compound & symmetry & case & experiment & theory & remark & result \\
\hline
κ-AlCo3C & - & - & - & PBEsol & - & density 7.193 g/cm³; mean distance to the nearest neighbour 1.992 Å; lattice constant a 3.680 Å; mean distance from the Al site to its 12 nearest neighbours 2.602 Å \\
Pb2GaVO6 & P4/mmm & - & - & PBE & doubtful & density of states within about 0.2 eV of the Fermi level 0.045 states/eV per atom \\
YTl3 & Pm-3m & fixed YIn3 cell & - & WC & doubtful & mean Fermi velocity 7.733 10⁵ m/s \\
TiMoB3 & Cmcm & - & - & WC & - & density of states within about 0.2 eV of the Fermi level 0.399 states/eV per atom \\
Ti2Ni & Fd-3m & +2.4% [001] uniaxial strain, lateral dimensions fixed & - & r2SCAN & - & theoretical band gap 0.00 eV \\
rock-salt magnesia & - & - & formation enthalpy -601.24 kJ/mol (periclase, 298.15 K) & LDA & - & formation energy -3.06 eV/atom \\
KTlCl2 & P-3m1 & - & - & PBE & - & lowest optical phonon at the zone centre (negative if imaginary) 34.19 cm⁻¹; mean electronic relative permittivity 3.047 \\
Pt3PdGeSi3 & Pm & - & - & PBE & - & lattice constant a 5.699 Å; lattice constant b 3.616 Å; lattice constant c 6.084 Å; density 11.24 g/cm³; mean distance to the nearest neighbour 2.453 Å; β of the conventional cell 90.09 ° \\